## Gd3LuGe4O14 (space group R-3m, No. 166)
r2SCAN, with HSE06's ε∞ results
maximum zone-center phonon frequency with LO-TO splitting: 742 cm-1

## nitrogen trifluoride (space group P-1, No. 2), (011)-oriented surface
r2SCAN+rVV10 results
surface energy: 0.09 J/m2

## Y2Au2In (space group P4/mbm, No. 127)
DFT (r2SCAN) results
volume per atom: 23.4 Å^3/atom

## Ca2Sn3O8 (space group C2/m, No. 12)
DFT (r2SCAN) results
density: 5.20 g/cc
decomposition energy (negative if stable): 17 meV/atom
atomization energy per atom: 5.16 eV atom⁻¹

## Dy2ScAlO6 (space group P21/c)
r2SCAN+rVV10 results
density: 7.39 g/cc
decomposition energy (negative if stable): 15 meV/atom

## Mn7Fe2S8 (space group R-3m, No. 166)
DFT (r2SCAN) results
calculated minimum direct band gap: 0.69 eV

## indium nitride (space group P3m1, No. 156)
DFT (r2SCAN) results
E_f: 0.07 eV atom⁻¹
experiment: InN (P63mc): formation enthalpy -4.8 kcal/mol (298 K)

## LiAu2 (space group R-3m)
DFT (r2SCAN) results
E_f: -0.33 eV atom⁻¹

## AgGeAsSe3 (space group Cc, No. 9)
DFT (r2SCAN) results
density: 5.57 g/cc
decomposition energy (negative if stable): 58 meV/atom
atomization energy per atom: 3.03 eV atom⁻¹

## LaPt3Se4 (space group Pm-3n)
DFT (r2SCAN) results
incompressibility: 108 GPa

## tungsten (space group Pm-3n, No. 223)
DFT (r2SCAN) results
E_f: 0.11 eV atom⁻¹

## NaPbLaTe3 (space group Imm2, No. 44)
r2SCAN+rVV10 results
volume per atom: 34.2 Å^3/atom

## ordered Hf0.5Zr0.5Os (space group P4/mmm, No. 123), spin-orbit: if heavy
the Boltzmann equation for a metal (r2SCAN, scaled by Ziman's formula, with PBEsol's spin-orbit correction) results
r2SCAN Ziman electron-phonon resistivity at 77 K, SOC-corrected where applicable: 0.67 μΩ·cm

## Ba2AuP (space group P21/m, No. 11)
r2SCAN+rVV10 results
E_f: -1.04 eV atom⁻¹

## LiSi2As3 (space group Cmc21, No. 36)
DFT (LDA) results
net spin moment: 0.00 μB per atom

## ordered Mg0.75Cd0.25Sb2 (space group C222, No. 21), temperature: 600, bands: hse06, carriers: holes, doping: 19
AMSET without the carriers' screening of phonons (r2SCAN's bands fitted to HSE06's, with spin-orbit coupling) results
polar optical phonon scattering rate of holes in the pure crystal at 600 K: 61.4 per ps
AMSET-predicted Seebeck coefficient α at nh = 10¹⁹ cm⁻³ and T = 600 K: 448 μV/K

## Ti2Ta2O9 (space group Pmmn, No. 59), temperature: 300
Boltzmann equation in PET-MAD, on a structure that the potential relaxed and DFT didn't results
mean LTC at room temperature (phonon Boltzmann equation, machine-learned force field): 5.09 W/mK
directionally averaged lattice thermal conductivity κL of the isotopically pure crystal at room temperature from the phonon BTE with an ML potential: 5.10 W/mK
average fractional linewidth Γ/ω at room temperature from the phonon BTE with an ML potential: 2.96 %
MLIP-BTE fraction of phonon thermal conductivity arising from intermode tunneling at room temperature: 8.68 %
four-phonon scattering fraction for heat-carrying phonons at room temperature (BTE, MLIP): 9.7 %
phonon mean free path at 50% cumulative lattice thermal conductivity at room temperature (BTE, machine-learning potential): 19.8 nm

## LiSm2IrO6 (space group P21/c)
DFT (r2SCAN) results
remark: 4f moments left out
site magnetic moment (max.): 0.80 μB
magnetization: 0.00 T
energy advantage of parallel spin alignment over the best alternative arrangement: -6 meV per magnetic atom

## HgGa2Ge2Si4Se2 (space group P-3m1, No. 164)
r2SCAN+rVV10 results
density: 4.86 g/cc
decomposition energy (negative if stable): 39 meV/atom
atomization energy per atom: 3.81 eV atom⁻¹

## osmium tetraboride (space group P42/nmc, No. 137), temperature: 300
hybrid DFT (HSE06) results
HSE06 κph(300 K) along the crystallographic c axis from the Peierls–Boltzmann equation: 87.05 W/mK

## PuNbO5 (space group C2/m, No. 12)
DFT (r2SCAN) results
site magnetic moment (max.): 2.61 μB
magnetization: 0.00 T
energy advantage of parallel spin alignment over the best alternative arrangement: -11.2 meV per magnetic atom

## Tl2RhIrS4 (space group P-3m1), temperature: 300
PET-OMAD, anharmonic (SCPH), static frequency at 300 K, on a structure that the potential relaxed and DFT didn't results
static frequency of the lowest Γ-point optical phonon at room temperature from SCPH with a machine-learned potential: 22 cm-1

## BiScS3 (space group Pnma, No. 62)
r2SCANh results
E_f: -1.30 eV atom⁻¹

## HfTeO4 (space group Pca21, No. 29)
r2SCAN, of the electrons alone, at long wavelengths results
double refraction: 0.152
index of refraction (n): 2.205